DFT results

DFT-r2SCAN run on Σ7 (41-50) twin boundary in WC-type MoP (remark: not checked against measurements) finished: specific grain boundary energy = 1.195 J/m2, area-normalised excess volume = 0.14 Å
DFT-PBEsol run on [1-10](221) symmetrical tilt boundary in rutile-type SnO₂ (remark: not checked against measurements) finished: interfacial energy of the grain boundary = 1.470 J/m2